First-principles data

Sc₃Se₂S₂ (C2/m, No. 12) by DFT-HSE06 (remark: without LO-TO splitting) -> highest zone-center phonon 322 cm⁻¹
VZnBr₄ (C2/m, No. 12) by DFT (LDA) (remark: not the ground state) -> volume 23.7 Å³ per atom
Si₇C (I-42m, No. 121), 10 GPa by DFT-HSE06 -> calculated smallest direct gap 0.875 eV
BeCd₃S₄ (P-43m, No. 215), cell parameters taken from BeZn₃S₄ by DFT-HSE06 -> calculated band gap 3.38 eV